Simulation summary

K4Na2AsP (P-6m2, no. 187); r2SCAN+rVV10; energy separation ΔE to the next valence band 0.00 eV
CaB2S4 (P21/c, no. 14); r2SCAN; energy separation ΔE to the next valence band 0.00 eV
LiAlP4O12 (Pbcn, no. 60); r2SCAN; energy separation ΔE to the next valence band 0.00 eV
SmScGe2O7 (C2, no. 5); r2SCAN; energy separation ΔE to the next valence band 0.14 eV
Sr2ZnO3 (C2/c, no. 15); r2SCAN; energy separation ΔE to the next valence band 0.00 eV
Cs2Li2TeSe (P4mm, no. 99); r2SCAN+rVV10; energy separation ΔE to the next valence band 0.00 eV
SnH4 (C2/c, no. 15); r2SCAN+rVV10; energy separation ΔE to the next valence band 0.14 eV
C6H4N2O7U (P212121, no. 19); r2SCAN+rVV10; energy separation ΔE to the next valence band 0.00 eV
Al2Se2S (Imm2, no. 44); r2SCAN+rVV10; energy separation ΔE to the next valence band 0.68 eV
TlPrMo2O8 (P4/nnc); r2SCAN; energy separation ΔE to the next valence band 0.00 eV
K3Y3HfSe8 (R-3m, no. 166); r2SCAN+rVV10; energy separation ΔE to the next valence band 0.00 eV
AgBi3S5 (C2/m); r2SCAN; energy separation ΔE to the next valence band 0.28 eV
RbTlMgF6 (Imma, no. 74); r2SCAN; energy separation ΔE to the next valence band 0.00 eV
heterogenite-3R (CoO2H); r2SCAN+U; energy separation ΔE to the next valence band 0.52 eV
K3Ca(CO3)(PO4) (P21/m, no. 11); r2SCAN; energy separation ΔE to the next valence band 0.00 eV
Na2Sc2ZrSe6 (C2/m, no. 12); r2SCAN+rVV10; energy separation ΔE to the next valence band 0.00 eV
CuPdScO4 (Imma, no. 74); r2SCAN; energy separation ΔE to the next valence band 0.00 eV
RbLi2Ga2(BO3)3 (P2/c, no. 13); r2SCAN; energy separation ΔE to the next valence band 0.00 eV
AgHg2PO4 (Pbam, no. 55); r2SCAN; energy separation ΔE to the next valence band 0.64 eV
Li2SnBr6 (R-3, no. 148); r2SCAN+rVV10; energy separation ΔE to the next valence band 0.00 eV
RbCaLaBr6 (P-31c, no. 163); r2SCAN+rVV10; energy separation ΔE to the next valence band 0.00 eV
TlAcO3 (P21/m, no. 11); r2SCAN; energy separation ΔE to the next valence band 0.03 eV
C2H6N6 (P21/c); r2SCAN+rVV10; energy separation ΔE to the next valence band 0.00 eV
CsScV2S7 (C2, no. 5); r2SCAN+rVV10; energy separation ΔE to the next valence band 0.06 eV
ZrV2O7 (Pa-3, no. 205); r2SCAN; energy separation ΔE to the next valence band 0.00 eV
LiBa2AgO4 (P4/mmm, no. 123); r2SCAN; energy separation ΔE to the next valence band 0.31 eV
Sr3CdPtO6 (R-3c, no. 167); r2SCAN; energy separation ΔE to the next valence band 0.13 eV
C16H18Cl2N4 (P-1, no. 2); r2SCAN+rVV10; energy separation ΔE to the next valence band 0.29 eV
Ba2AuAs (Fm-3m, no. 225); r2SCAN+rVV10; energy separation ΔE to the next valence band 0.66 eV
Tl4Pm3BiS8 (R-3m); r2SCAN+rVV10; energy separation ΔE to the next valence band 0.65 eV
NaTmGeO4 (Pnma, no. 62); r2SCAN; energy separation ΔE to the next valence band 0.00 eV
Ca3SiO (Imma, no. 74); r2SCAN; energy separation ΔE to the next valence band 0.00 eV